DFT results

crystal & method & remark & result \\
\hline
Nb5Se4 (100)/AlN (11-20) & r2SCAN+rVV10 & this method failed a lab check: work of separation & work of separation 0.204 J/m² \\
P4/nmm SrHCl(001) on Pnma LaAsTe(100), fit 3 & r2SCAN+rVV10 & - & work of separation 0.377 J/m²; shortest distance across 2.86 Å; interface dipole 0.187 eV \\
Fm-3m Th(100) on Cmcm Ta3N5(001) & r2SCAN+rVV10 & this method failed a lab check: work of separation & work of separation 3.37 J/m² \\
Li2Se (111)/Ag5SbS4 (110) & r2SCAN+rVV10 & - & work of separation 0.341 J/m²; shortest distance across 2.41 Å; interface dipole -0.618 eV \\
KMgF3 (100)/BaS (100) & r2SCAN+rVV10 & - & work of separation 0.478 J/m²; shortest distance across 2.57 Å; interface dipole 0.0290 eV \\
HoHg (110)/AlN (11-20) & r2SCAN+rVV10 & this method failed a lab check: work of separation & work of separation 1.62 J/m² \\
KBr (110)/YPtSb (110), coincidence cell 2 & r2SCAN+rVV10 & - & work of separation 0.895 J/m²; shortest distance across 3.15 Å; interface dipole -1.64 eV \\
Fm-3m Na2Se(110) on Pnna GeAsSe(001) & r2SCAN+rVV10 & - & work of separation 0.251 J/m²; shortest distance across 3.03 Å; interface dipole -0.252 eV \\
Ni3P (101)/HfB2 (10-11) & r2SCAN+rVV10 & - & work of separation 4.06 J/m²; shortest distance across 2.00 Å; contact potential 0.675 eV \\
Fm-3m CaF2(110) on R-3m RbPrSe2(10-14), fit 3 & r2SCAN+rVV10 & - & work of separation 0.583 J/m²; shortest distance across 2.35 Å; interface dipole -1.03 eV \\
InSb (100)/HgCdTe2 (001) [zincblende (100)] & r2SCAN+rVV10 & - & work of separation 0.918 J/m²; shortest distance across 2.72 Å; interface dipole -0.201 eV \\
Co2FeAl (111)/Y2SiO5 (10-1) & r2SCAN+rVV10 & this method failed a lab check: work of separation & work of separation 1.48 J/m² \\
ZnGa2O4 (110)/CoCr2O4 (110), coincidence cell 2 & r2SCAN+rVV10 & - & work of separation 4.38 J/m²; shortest distance across 1.96 Å; interface dipole 0.410 eV \\
Cr3C (010)/AlN (10-10) & r2SCAN+rVV10 & this method failed a lab check: work of separation & work of separation 3.18 J/m² \\
CaO (100)/BaZrN2 (001) & r2SCAN+rVV10 & - & work of separation 0.523 J/m²; shortest distance across 2.66 Å; interface dipole 0.307 eV \\
TaO2 (100)/Ge (100), coincidence cell 2 & r2SCAN+rVV10 & this method failed a lab check: work of separation & work of separation 1.11 J/m² \\
ZnF2 (100)/ZnPtF6 (01-12), coincidence cell 2 & r2SCAN+rVV10 & - & work of separation 0.723 J/m²; shortest distance across 1.92 Å; interface dipole -0.930 eV \\
MgCl2 (0001)/GaS (0001) & r2SCAN+rVV10 & - & work of separation 0.223 J/m²; shortest distance across 3.75 Å; interface dipole -0.0273 eV \\
Mo5Ge3 (101)/ZnF2 (101) & r2SCAN+rVV10 & this method failed a lab check: work of separation & work of separation 1.10 J/m² \\
SiO2 (100) [I-42d]/Ba3SiO5 (112) & r2SCAN+rVV10 & - & work of separation 0.693 J/m²; shortest distance across 1.59 Å; interface dipole 1.29 eV \\
Bi (0001)/cubic ZnS (100) & r2SCAN+rVV10 & this method failed a lab check: work of separation & work of separation 0.414 J/m² \\
HfS2 (0001)/hexagonal MoTe2 (0001) & r2SCAN+rVV10 & - & work of separation 0.352 J/m²; shortest distance across 3.76 Å; interface dipole 0.542 eV \\
I4/mmm In(110) on Pnma CaMnO3(010) & r2SCAN+rVV10 & this method failed a lab check: work of separation & work of separation 2.52 J/m² \\
tetragonal HfO2 (100)/GeAsSe (001), coincidence cell 2 & r2SCAN+rVV10 & - & work of separation 0.433 J/m²; shortest distance across 3.00 Å; interface dipole 0.276 eV \\